PBEsol run on Al5Bi2As2Sb in R3m, No. 160 finished: ΔHf = -0.10 eV per atom
PET-OMat-S (machine-learned potential) run on InAuSb2 in P-4m2, No. 115 (remark: doubtful: it relaxed to a cell whose proportions differ from the given one's by over 8%) finished: ΔHf = 0.01 eV per atom
BEEF-vdW run on Be3HgS3Se in R3m, No. 160 finished: ΔHf = -0.65 eV per atom
r2SCAN run on NbVPt2 in P4/mmm, No. 123 finished: ΔHf = -0.65 eV per atom
r2SCAN run on CaNi2Si in Pmmn, No. 59 finished: ΔHf = -0.55 eV per atom
PBEsol run on Si3GeN4O2 in P1, No. 1 finished: ΔHf = -1.45 eV per atom
MS1 run on SnCdSeTe in P4mm, No. 99 finished: ΔHf = -0.32 eV per atom
HSE06 run on quaternary Heusler MnCoNiSn finished: ΔHf = -0.39 eV per atom
RPA@r2SCAN run on HgIn2Te3Se in Cm finished: ΔHf = -0.39 eV per atom
AM05 run on Pb7S2Se3Te2 in R3m (remark: doubtful: it includes the strain energy of another functional's geometry) finished: ΔHf = -0.32 eV per atom
OFR2 run on ZrPdCu4 in F-43m finished: ΔHf = -0.34 eV per atom
LDA run on ZnHfO3 in R3c, No. 161 (remark: doubtful: it includes the strain energy of another functional's geometry) finished: ΔHf = -3.00 eV per atom
PBEsol run on LiSr2CuO4 in P4/mmm, No. 123 finished: ΔHf = -2.02 eV per atom
PBEsol run on Ca2Ag2SeTeF2 in P4mm finished: ΔHf = -1.94 eV per atom
LDA run on CaIrGe3 in I4mm finished: ΔHf = -0.57 eV per atom
LDA run on HfRuNiZn in Pmmm, No. 47 finished: ΔHf = -0.46 eV per atom
OFR2 run on SrMg3Cu2 in P6/mmm, No. 191 finished: ΔHf = -0.04 eV per atom
SCAN run on CuSi2P3 in Imm2, No. 44 (remark: doubtful: it includes the strain energy of another functional's geometry) finished: ΔHf = -0.27 eV per atom
PET-OMat-S (machine-learned potential) run on Ga2Al2Sb3As in Pmm2 finished: ΔHf = -0.19 eV per atom
LAK run on AlB3P2As2 in Cmm2 finished: ΔHf = -0.12 eV per atom
SevenNet-l3i5 (machine-learned potential) run on LaPdZnGe2 in I-4m2 finished: ΔHf = -0.71 eV per atom
SCAN run on LiTaN2 in I-42d, No. 122 finished: ΔHf = -1.19 eV per atom
r2SCAN+SOC run on TaMoW6 in Cmmm finished: ΔHf = -0.05 eV per atom
optB86b-vdW run on Ti6AgSb2 in P-62m finished: ΔHf = -0.24 eV per atom